Calculated properties

Formula & Symmetry & System & Method & Remark & Highest Γ-point phonon frequency [cm⁻¹] \\
\hline
Zn3In2O6 & R3m & - & PBEsol & without LO-TO splitting & 700 \\
BaSrMgAs2 & Cmc21, no. 36 & - & r2SCAN+D3(BJ)-ATM & without LO-TO splitting & 274 \\
PdAgO2 & Pmmm & -1% biaxial strain in the (001) plane & HSE06 & without LO-TO splitting & 561 \\
tetrataenite (NiFe) & - & - & LDA & without LO-TO splitting & 301 \\
TiV4AlC2 & P-6m2 & - & PBEsol & without LO-TO splitting & 710 \\
TiNbAgAl5 & P4/mmm, no. 123 & - & PBEsol & without LO-TO splitting & 332 \\
MgMn2O8 & P-3m1, no. 164 & - & optB86b-vdW+U & without LO-TO splitting & 1005 \\
LuScCu2O4 & P-3m1, no. 164 & - & PBEsol & without LO-TO splitting & 739 \\
Rb2AuH5 & I4mm, no. 107 & biaxial ε∥ = +1.2%, (001) plane & PBEsol & without LO-TO splitting & 2032 \\
In2Au3As5 & R3m, no. 160 & using the In2Au3Sb5 cell parameters & r2SCAN & without LO-TO splitting & 163 \\
In3Al2N3Sb2 & R3m & - & r2SCAN & without LO-TO splitting & 789 \\
CaCuCN & P4/nmm, no. 129 & - & MACE-MPA-0 (machine-learned potential) & without LO-TO splitting & 1391 \\
ScSbO3 & R3m, no. 160 & - & PET-OMat-S (machine-learned potential) & without LO-TO splitting & 639 \\
TiMoVCrC2 & P4mm, no. 99 & - & PBEsol & without LO-TO splitting & 728 \\
Zn5S2Se2Te & Imm2 & - & PET-MAD-S 1.6 (machine-learned potential) & without LO-TO splitting & 307 \\
MoSi2-type Au2Al & - & +0.8% axial strain in the [110] direction & r2SCAN & without LO-TO splitting & 197 \\
B2 VRu & - & - & PBEsol & without LO-TO splitting & 89 \\
Pb4SSe2Te & P2/m, no. 10 & biaxial ε∥ = -1.6%, (001) plane & r2SCAN & without LO-TO splitting & 167 \\
AlGa3Se4F4 & P3m1, no. 156 & using the AlGa3S4F4 cell parameters & rVV10 & without LO-TO splitting & 780 \\
Ti2CuAl3 & R-3m, no. 166 & (11-20) biaxial strain, ε∥ = +2.25%, ε⊥ = 0 & HSE06 & without LO-TO splitting & 498 \\
LaNi5Al2 & I4/mmm & - & PET-OMat-S (machine-learned potential) & without LO-TO splitting & 375 \\
LaMnSbO6 & P312, no. 149 & biaxial ε∥ = -1%, (10-10) plane & MACE-MPA-0 (machine-learned potential) & without LO-TO splitting & 670 \\
Ga2BAlN3Sb & Pm, no. 6 & using the Ga2BAlN3As cell parameters & PBEsol & without LO-TO splitting & 969 \\
Sc2HfN & Immm & - & PET-OMAD-S (machine-learned potential) & without LO-TO splitting & 532 \\